Calculated properties

Task: estimate the r²SCAN result for the 24 In atoms in low-density amorphous InGaZnO₄ (4.75 g/cm³) (defect-free, quenched sample 4) (remark: such values missed their lab check, which had only other elements; a learned potential made the glass).
Answer: average magnitude of the ¹¹⁵In quadrupole coupling constant C_Q over all In atoms 231 MHz, mean absolute value of C_Q (e²qQ/h) for ¹¹⁵In in the 4 InO4 polyhedra 258 MHz and mean absolute value of C_Q (e²qQ/h) for ¹¹⁵In in the 19 InO5 polyhedra 230 MHz